DFT results

According to TM, a niobium-on-zirconium substitution (Nb_Zr) (site 1 of 2) in NiZrSi (Imm2, orthorhombic) (substituted fraction x = 1/8) (remark: doubtful: it includes the strain energy of another functional's geometry) has a ΔE_sub of 0.6 eV.
At the mBEEF level, Ga substituting for Cu in SrCu2O2 (Fddd) (1 in 12) (remark: doubtful: it includes the strain energy of another functional's geometry) shows a ΔE_sub of 0.0 eV.
At the GGA-PBEsol level, a tin-on-silicon substitution (Sn_Si) (next to 2 Fe and 7 Zr) in Fe2Zr3Si3 (Cmcm, orthorhombic) (substituted fraction x = 1/18) shows a ΔE_sub of 1.2 eV.
At the optPBE-vdW level, a zinc-on-indium substitution (Zn_In) (6-fold site) in Ba2In2O5 (barium indate) (Ima2, orthorhombic) (substituted fraction x = 1/8) (remark: doubtful: it includes the strain energy of another functional's geometry) shows a ΔE_sub of 1.8 eV.
At the r²SCAN+D4 level, a selenium-on-sulfur substitution (Se_S) (next to 2 Cd and 2 Mg) in ordered Mg0.25Cd0.75S (P-4m2, tetragonal) (substituted fraction x = 1/16) (remark: doubtful: it includes the strain energy of another functional's geometry) shows a ΔE_sub of 0.4 eV.
According to r²SCAN, a tellurium-on-antimony substitution (Te_Sb) (site 3 of 3) in Ga3PSb2 (Pmm2, orthorhombic) (substituted fraction x = 1/8) (remark: doubtful) has a ΔE_sub of 0.3 eV.
At the DFT-LDA level, an indium-on-tin substitution (In_Sn) in SnGeSi10 (P3m1, trigonal) (substituted fraction x = 1/4) (remark: doubtful) shows a ΔE_sub of 0.4 eV.
At the HSE level, a germanium-on-aluminum substitution (Ge_Al) in Al2FeB2 (P4/mbm, tetragonal) (substituted fraction x = 1/16) (remark: doubtful: the cell isn't fully relaxed) shows a ΔE_sub of 1.7 eV.